First-principles data

r²SCAN+rVV10 run on α-quartz SiO2(0001) with 9.7 geminal OH groups per nm², etch step (*O)2Si(OH)2 + HF(g) + HF(g) → (*O)SiF(OH)2 + *OH + HF(g) (HF breaking the Si-O back bond, with a second HF as the proton's relay), 1.44 nm² cell (remark: this method missed its lab check on barriers; a higher saddle may lie on the way; a lower path may exist; the saddle covers only a later part of the step) finished: activation barrier relative to the adsorbed state = 1.70 eV, transition-state energy vs. reactants at infinite separation = 0.54 eV
HSE06-D3(BJ)//r²SCAN+rVV10 with a ωB97M-V cluster correction run on Si(111) with a single hydrogen atom chemisorbed on each first-layer silicon atom, etch step (*Si)3Si(NH2) + HCl(g) → (*Si)2SiCl(NH2) + *SiH (HCl breaking the Si-Si back bond), 1.15 nm² cell (remark: r2SCAN+rVV10 missed its lab check on barriers; a lower path may exist) finished: activation barrier relative to the adsorbed reactants = 1.78 eV, relative TS energy (separated reactants = 0) = 1.52 eV, reverse activation barrier = 1.57 eV
RPBE//r²SCAN+rVV10 run on Si0.5Ge0.5(100)-(2×1), with one H on each dimer atom, etch step (*Ge)2Si(OH)2 + H2O(g) → (*Ge)Si(OH)3 + *GeH (H2O breaking the Si-Ge back bond; once the site has reacted with 1 H2O), at the Si that starts bonded to O at 1.64, O at 1.65, Ge at 2.38 and Ge at 2.39 Å, whose 2.38 Å bond breaks, 1.22 nm² cell (remark: r2SCAN+rVV10 missed its lab check on barriers; one random arrangement of the alloy) finished: activation barrier relative to the adsorbed reactants = 1.28 eV, relative TS energy (separated reactants = 0) = 1.06 eV, reverse activation barrier = 1.29 eV
ωB97M-V//r²SCAN+rVV10 run on NH2/NH-terminated amorphous Si3N4 (4.3 NH2/nm², 4.3 NH/nm²), reaction N-H* + Si(nPr)(OMe)3 → N-Si(nPr)(OMe)2* + MeOH (Si(nPr)(OMe)3 = trimethoxy(propyl)silane), 1.16 nm² cell (remark: r2SCAN+rVV10 missed its lab check on barriers; its edge-sharing tetrahedra may be unusually reactive; one patch of a glass that a learned potential made; the slab has a lower form) finished: activation energy from the adsorbed state = 1.48 eV, E_TS − E(separated reactants) = 0.47 eV